Calculated properties

Ta2MnB2 in P4/mbm was studied in r2SCAN, where its electric field gradient (EFG) Vzz at tantalum nuclei equals 6.55 ×10²¹ V/m², its asymmetry parameter of the electric field gradient at Ta equals 0.50, its Ta quadrupolar coupling constant CQ (absolute value) equals 502 MHz, its position of the highest-frequency peak in the tantalum NQR spectrum equals 105 MHz, its electric field gradient (EFG) Vzz at manganese nuclei equals -4.15 ×10²¹ V/m² and its asymmetry parameter of the electric field gradient at Mn equals 0.10.